optB86b-vdW run on MgAg₂GeSe₄(100) slab (I4̄, No. 82), 14.8 Å film finished: E_vac − E_VBM = 6.06 eV
r2SCAN run on Sc₂CrC₂ (C2/m, No. 12) finished: mean atomic volume = 13.4 Å3/atom
r2SCAN run on NaCaLaF₆ (P3, No. 143), neutral vacancy on the fluorine sublattice (next to 2 Ca, 8 F, 1 La and 1 Na), 27-atom cell finished: net μ_spin per cell = 1 μB, largest atomic spin magnetic moment = 0.105 μB
PBEsol run on V₃Co (Pm3̄n, No. 223), substitutional rhenium impurity at the cobalt site, 1 in 8 finished: near-Fermi-level density of states (DOS, window half-width ≈ 0.4 eV) = 0.979 states/eV per atom
PBEsol run on In₄GaAs₃Sb₂ (R3m, No. 160) finished: C44 = 21.80 GPa, isotropic Poisson ratio (VRH) = 0.300, calculated Vickers hardness (empirical relation) = 3.494 GPa, polycrystalline P-wave velocity = 3.807 km/s, v_t (polycrystal) = 2.034 km/s, θ_D from elastic constants = 218.7 K
PBEsol run on Y2MnGa3 (P63/mmc), (10-10) surface, 9.5 Å film finished: magnetization M = 0.46 μ_B/atom
PBEsol+SOC run on GdCuGe (P6₃/mmc, No. 194), substitutional tin impurity at the germanium site, 1 in 8 finished: near-Fermi-level density of states (DOS, window half-width ≈ 0.4 eV) = 0.553 states/eV per atom, net μ_spin per cell = 55.98 μB, largest atomic spin magnetic moment = 6.761 μB, maximum magnitude of the site-projected orbital moment = 0.051 μB
HSE06 run on In₂NP (Cm, No. 8), neutral vacancy on the phosphorus sublattice (site 2 of 3), 36-atom cell, from the pure elements (remark: doubtful: it includes the strain energy of another functional's geometry) finished: formation energy = 1.55 eV
PBEsol run on Hf₂Nb₂TiC₅ (R3m, No. 160), neutral vacancy on the hafnium sublattice (site 1 of 2), 40-atom cell finished: near-Fermi-level density of states (DOS, window half-width ≈ 0.4 eV) = 0.259 states/eV per atom
optB88-vdW run on Lu₂Te₃(112̄0) slab (R3̄, No. 148), 14.6 Å film (remark: doubtful: it includes the strain energy of another functional's geometry) finished: E_surf = 0.69 J/m²
HSE06+D3(BJ) run on TiPt₃S₈ (P3̄m1, No. 164), neutral vacancy on the titanium sublattice, 48-atom cell, from the pure elements (remark: doubtful: it includes the strain energy of another functional's geometry) finished: formation energy = 9.12 eV
LDA (VWN) run on MnAl (Pm-3m), Pt substituting for Mn, 6.25% Pt finished: near-Fermi-level density of states (DOS, window half-width ≈ 0.4 eV) = 1.130 states/eV per atom, spin polarization near the Fermi level = -57.69 %, net μ_spin per cell = 28.11 μB, largest atomic spin magnetic moment = 2.177 μB
AM05 run on Pd₂AgCu₅ (I4/mmm, No. 139) finished: near-Fermi-level density of states (DOS, window half-width ≈ 0.4 eV) = 0.336 states/eV per atom
PBEsol run on LaNb₂Ni₉ (C2/m, No. 12) finished: near-Fermi-level density of states (DOS, window half-width ≈ 0.4 eV) = 1.130 states/eV per atom
vdW-DF-cx run on Ba₆Ca₂Ru₄O₁₇Cl (C2/m, No. 12) finished: near-Fermi-level density of states (DOS, window half-width ≈ 0.4 eV) = 0.595 states/eV per atom
r2SCAN+rVV10 run on La₂Pt₃NiIn₂(112̄0) slab (P3m1, No. 156), 6.9 Å film finished: near-Fermi-level density of states (DOS, window half-width ≈ 0.2 eV) = 0.547 states/eV per atom
PBEsol run on Ba₃RhC₃N₃ (P6₃/m, No. 176) finished: mean atomic volume = 20.9 Å3/atom
PBEsol run on Nb₆PdGa (Pm3̄, No. 200), neutral palladium antisite on the gallium site, 32-atom cell finished: near-Fermi-level density of states (DOS, window half-width ≈ 0.4 eV) = 1.107 states/eV per atom
r2SCAN run on YPdAl5 (P4/mmm) finished: lattice parameter a = 4.303 angstrom, cell parameter along the c axis = 6.883 angstrom
HSE06 run on Cd4STe3 (Pmm2), Bi substituting for Te (site 2 of 2), 1 in 12 finished: calculated maximum gap around the Fermi energy = 0.869 eV, calculated energy gap between occupied and unoccupied states = 0.000 eV
r2SCAN-L run on SrRh₂ (P6₃/mmc, No. 194) finished: near-Fermi-level density of states (DOS, window half-width ≈ 0.4 eV) = 1.009 states/eV per atom
PBEsol run on VPdAu (I4mm) finished: mean atomic volume = 14.7 Å3/atom
r2SCAN+D3(BJ) run on TiRhCuAl (F4̄3m, No. 216), neutral aluminum antisite on the titanium site, 32-atom cell, from the pure elements finished: formation energy = 0.15 eV
optPBE-vdW run on CoNi₃B₄ (Cm, No. 8) finished: mean atomic volume = 8.1 Å3/atom